Compound; Symmetry; Case; Theory; Remark; Result; experiment
orthorhombic Au5Ti; #65; -; HSE06 hybrid DFT; -; volume 17 Å³/atom; -
monoclinic AuNa4HCl2; #10; -; HSE06 hybrid DFT; -; calculated smallest direct gap 2.686 eV; -
tetragonal PbZnCu2S4; #121; -; TASK; -; density of states within about 0.2 eV of the Fermi level 0.266 states/eV per atom; -
wurtzite magnesium telluride; -; +1.5% biaxial strain in the (0001) plane, other dimensions held; WC; without LO-TO splitting; top optical phonon 251 cm-1; -
BeCu2SnS4; I-4; -; DFT (PBEsol); -; volume 18 Å³/atom; -
tetragonal ordered Cd0.5Hg0.5S; #122; -; DFT (PBEsol); -; highest zone-centre vibration of the computed cell 284.5 cm⁻¹; -
Ti3Os; Immm; -; HSEsol; -; "density of states within about 0.2 eV of the Fermi level 0.745 states/eV per atom; mean Fermi velocity 3.245 10⁵ m/s"; -
InAlS2; Cc; -; DFT-LDA; doubtful; calculated band gap 0.9 eV; -
monoclinic Ti4CN3; #10; -; BEEF-vdW; -; calculated band gap 0.0 eV; -
tetragonal AlTaW2; #131; -; TM; -; volume 16 Å³/atom; -
tetragonal CaRb2Cl2I2; #139; at 3 GPa; DFT (PBEsol); -; static permittivity 6; -
pyrite-type TiO2; Pa-3; -; GFN1-xTB (tight binding); -; lowest optical phonon at the zone centre (negative if imaginary) -273.5 cm⁻¹; -
hexagonal BiBaRb; #194; -; GAM; -; "shear modulus (Hill average) 9.81 GPa; Young's modulus (Hill average) 24.37 GPa; elastic constant C11 29.45 GPa; elastic constant C12 12.86 GPa; elastic constant C13 9.00 GPa; elastic constant C33 23.00 GPa"; -
tetragonal SnCuY; #129; -; HISS+SOC; -; calculated band gap 0.0 eV; -
4H-zinc(II) sulfide; -; -2% uniaxial strain along [11-20]; DFT-LDA; -; calculated band gap 1.9 eV; unstrained ZnS (4H, P63mc): band gap 3.85 eV
tetragonal barium plumbate; -; -; MACE-MPA-0 (machine-learned potential); without LO-TO splitting; top optical phonon 600 cm-1; -
rhombohedral ordered ZnSe0.25Te0.75; #160; -; DFT-LDA; -; volume 26 Å³/atom; -
trigonal ordered Sr0.5Ca0.5AuGa; #164; +1.5% uniaxial strain along [1-100]; HSE06 hybrid DFT; -; calculated band gap 0.0 eV; -
orthorhombic Al3Sr2; #43; -; PET-OMAD-S (machine-learned potential); -; "shear modulus (Hill average) 22.00 GPa; Young's modulus (Hill average) 54.90 GPa; Poisson's ratio (Hill average) 0.248; longitudinal speed of sound in a polycrystal 4.575 km/s; transverse speed of sound in a polycrystal 2.650 km/s; elastic Debye temperature 291.3 K"; -
tetragonal InCu5Te; #123; on the lattice of Ni5InTe; HSE06 hybrid DFT; -; calculated band gap 0.0 eV; -
trigonal CdZnSrF6; #149; -1% biaxial strain in the (0001) plane; DFT (PBEsol); without LO-TO splitting; top optical phonon 425 cm-1; -
rhombohedral Ti3Si4C7; #160; +2% biaxial strain in the (10-10) plane; DFT (PBEsol); doubtful; "mean electronic relative permittivity 12.94; long-wavelength refractive index (mean over directions) 3.597"; -
cubic B4As3P; #215; -; DFT (PBEsol); -; birefringence (extraordinary less ordinary index) 0.000; -
trigonal Al2LuSi2; #164; -; HSE06 hybrid DFT; -; density of states within about 0.2 eV of the Fermi level 0.256 states/eV per atom; -